| Compound | System | Functional | Remark | Result |
|---|---|---|---|---|
| α-cristobalite SiO2(101) with 4.9 single silanols per nm² | N atom (in C9H23HfN2O; bonded to 2 C and Hf; one of 2 alike) of the adsorbed product of the step O-Hf(NEtMe)3* + iPrOH → O-Hf(NEtMe)2(OiPr)* + HNEtMe (earlier: Hf(NEtMe)4 binds at O-H and loses NEtMe as HNEtMe), coverage 0.61 per nm² | r²SCAN+rVV10 | the product may have lower forms | shortest bond length N-C 1.45 Å; longest bond length N-C 1.46 Å; bond length N-Hf 2.02 Å; height above the adsorbate-free surface's top heavy atom 2.7 Å |
| pristine Ru(0001) | N atom (in C2H6N; bonded to 2 C, and to 2 Ru of the surface) of the adsorbed product of the step Ta(NMe2)5 → Ta(NMe2)4* + NMe2*, adsorbed at an areal density of 0.99/nm² | r²SCAN+rVV10 | the product may have lower forms | shortest bond length N-C 1.44 Å; longest bond length N-C 1.45 Å; shortest bond length N-Ru (to the surface) 2.16 Å; longest bond length N-Ru (to the surface) 2.17 Å; height above the adsorbate-free surface's top heavy atom 1.8 Å |
| hydroxylated monoclinic HfO2(-111) surface (2.3 terminal OH/nm², 2.3 bridging OH/nm²) | N atom (in C6H16HfN2; bonded to 2 C and Hf, and to Hf of the surface) of the adsorbed product of the step O-H* + O-Hf(NEtMe)3* → (O)2Hf(NEtMe)2* + HNEtMe (earlier: Hf(NEtMe)4 binds at O-H and loses NEtMe as HNEtMe), adsorbed at an areal density of 0.76/nm² | r²SCAN+rVV10 | the product may have lower forms | shortest bond length N-C 1.47 Å; longest bond length N-C 1.49 Å; bond length N-Hf 2.23 Å; bond length N-Hf (to the surface) 2.35 Å; height above the adsorbate-free surface's top heavy atom 0.6 Å |
| pristine surface of amorphous InGaZnO4 | N atom (bonded to 2 C and Si, and to Ga of the surface; one of 2 alike) of intact adsorbed SiH(NMe2)3, adsorbed at an areal density of 0.86/nm² | r²SCAN+rVV10 | one small patch, and a learned potential made the glass; at best metastable, as a reacted form is lower; a bond of the surface opens | shortest bond length N-C 1.47 Å; longest bond length N-C 1.49 Å; bond length N-Si 1.95 Å; bond length N-Ga (to the surface) 1.97 Å; height above the adsorbate-free surface's top heavy atom -0.1 Å |